Calculated properties

crystal  symmetry  method  unscreened free-carrier plasma energy ħω_p [eV]  minimum unscreened plasma energy over polarizations [eV]  lowest bulk plasmon energy [eV]  α_s (opaque sample) [%]  light transmittance τ_v of a 10 nm layer [%]  width of the hyperbolic frequency range [eV]
Ba2GaBi3  Pmm2  r²SCAN+rVV10  2.93  2.80  10.66  54  31  0.07